gas-phase dissociation MoEtCl4 → MoCl4 + C2H5 by PBE0-D3(BJ)//ωB97X-D3(BJ) (remark: not checked against measurements) => BDE(0 K) 0.90 eV
the gas-phase dissociation InH2Ph → InH2 + Ph by PBE0-D3(BJ)//ωB97X-D3(BJ) (remark: not checked against measurements) => BDE(0 K) 3.06 eV